We ran evGW@r²SCAN on Cr3As2O8 (space group P-1) (on the lattice of Cu3As2O8) and found that its theoretical bandgap is 3.95 eV.

When Mo₅Nb₂ (space group I4/mmm) (uniaxial [110] strain of +1.6%, laterally clamped) is calculated with SG4, the theoretical bandgap is 0.00 eV.

We ran rVV10 on C₄H₅N₃O₂ (space group P1) (at a pressure of 3 GPa) (remark: doubtful: it relaxed to a cell whose proportions differ from the given one's by over 8%) and found that its theoretical bandgap is 1.66 eV.

When Rh6Pt (space group C2/m) is calculated with r²SCAN+rVV10, the theoretical bandgap is 0.00 eV.

When Al₃Pd₇ (space group C2/m) is calculated with LDA, the theoretical bandgap is 0.00 eV.

When C7H3F2P (space group P21/m) is calculated with HSEsol, the theoretical bandgap is 3.36 eV.

We ran LDA on Au₂CCoMg (space group P4/mmm) (at the lattice parameters of MgRh₂CoC) and found that its theoretical bandgap is 0.00 eV.

We ran HISS on MnGe4Se5 (space group I4) (remark: not the ground state) and found that its theoretical bandgap is 1.29 eV.

When Cs₂O₈SrTe₂ (space group R3̄m) (at the lattice parameters of Cs₂SrSe₂O₈) is calculated with LDA, the theoretical bandgap is 2.92 eV.

When Pt5Ga3 (space group Pbam) (-3% uniaxial strain along [001], other dimensions held) is calculated with HSE06, the theoretical bandgap is 0.00 eV.

We ran PBEsol+D3(BJ) on CH₃Br (space group P2₁/c) (at the lattice parameters of CH₃Cl) and found that its theoretical bandgap is 4.32 eV.

We ran HSEsol on Co₂MgSi (space group Fm3̄m) and found that its theoretical bandgap is 0.00 eV.